First-principles data

We ran vdW-DF3-opt2 on Ti4IrAg (P4/mmm, #123) and found that its density of states within about 0.2 eV of the Fermi level is 0.540 states/eV per atom. We ran rSCAN on SrRhNiGa2 (I-4m2, #119) and found that its density of states within about 0.2 eV of the Fermi level is 0.363 states/eV per atom. When VW (Cmmm, #65) is calculated with SCAN, the density of states within about 0.2 eV of the Fermi level is 0.889 states/eV per atom and the mean Fermi velocity is 5.079 10⁵ m/s. We ran HSE06 on La2InSi (Fm-3m) (on the lattice of La2InGa) and found that its density of states within about 0.2 eV of the Fermi level is 0.666 states/eV per atom and its mean Fermi velocity is 4.938 10⁵ m/s. We ran MS-PBEl on Rh4CuAl5 (P-6m2, #187) (on the lattice of Ag4CuAl5) and found that its density of states within about 0.2 eV of the Fermi level is 0.649 states/eV per atom. When Ru2AgCu3 (Amm2, #38) (at 1.5 GPa) is calculated with r2SCAN, the density of states within about 0.2 eV of the Fermi level is 1.118 states/eV per atom. We ran r2SCAN+rVV10 on InGaPSb (R3m, #160) (+1.2% uniaxial strain along [0001]) and found that its density of states within about 0.2 eV of the Fermi level is 0.059 states/eV per atom, its energy relative to the unstrained cell is 1.338 meV/atom and its uniaxial stress, positive in tension is 1.283 GPa. When MgTaRh2 (P4/mmm, #123) is calculated with HSE06 (remark: doubtful: it relaxed to a cell whose proportions differ from the given one's by over 8%), the density of states within about 0.2 eV of the Fermi level is 0.404 states/eV per atom and the mean Fermi velocity is 6.282 10⁵ m/s. We ran mBEEF on Y2In (P63/mmc, #194) and found that its density of states within about 0.2 eV of the Fermi level is 1.311 states/eV per atom. We ran v2-sregTM on AuInPd (R-3m, #166) and found that its density of states within about 0.2 eV of the Fermi level is 0.349 states/eV per atom. When LaZrCo2Si2 (P-3m1, #164) is calculated with PBEsol, the density of states within about 0.2 eV of the Fermi level is 0.795 states/eV per atom, the shear modulus (Hill average) is 61.51 GPa, the Young's modulus (Hill average) is 158.0 GPa, the elastic constant C11 is 224.2 GPa, the elastic constant C12 is 78.72 GPa and the elastic constant C13 is 77.83 GPa. We ran PBEsol on WPt2 (Immm, #71) (+3% biaxial strain in the (001) plane, other dimensions held) and found that its density of states within about 0.2 eV of the Fermi level is 0.588 states/eV per atom, its mean Fermi velocity is 5.308 10⁵ m/s, its energy relative to the unstrained cell is 58.94 meV/atom and its mean in-plane stress, positive in tension is 19.36 GPa.